tetragonal PbTiO<sub>3</sub> (P4mm, tetragonal), neutral missing Ti atom, 30-atom supercell, elemental reference states
functional: DFT (LDA)
remark: doubtful: it includes the strain energy of another functional's geometry
formation energy E<sub>f</sub>: 12.22 eV

Cr2S3 (R-3), neutral Cr vacancy (site 3 of 3), 30-atom cell
functional: DFT-PBE
remark: doubtful: the moment doesn't fit the electron count, so bands are partly filled on this k-mesh
net magnetic moment of the simulation cell (spin only): 1.706 μB
maximum local spin moment: 2.830 μB

rock-salt HfC (Fm-3m), B substituting for C, 1 in 16
functional: DFT-PBE
lattice parameter along the a axis: 4.662 Å
avg. dopant–NN distance (6 neighbors): 2.364 Å
atomic volume change ΔΩ/Ω<sub>0</sub>: 0.640 %

LaTiAl<sub>4</sub> (P6/mmm, hexagonal), (11-20)-oriented surface, 8.9 Å thick layer
functional: DFT-PBEsol
average nearest-neighbor distance: 2.731 Å
film thickness measured between the outermost atomic centers: 6.806 Å
shortest nearest-neighbor distance: 2.550 Å